crystal & symmetry & method & remark & magnetic moment [μ_B/atom] \\
\hline
CoRh & Pnma & MS-B86bl & - & 1.15 \\
Dy2Pd3ZnSi4 & P-4m2 & DFT (PBEsol) & - & 0.94 \\
Au2Ni2TeO6 & C2/m & DFT (PBEsol) & not the ground state & 0.36 \\
Sc2MnCuIn4 & Amm2 & DFT-LDA & - & 0.30 \\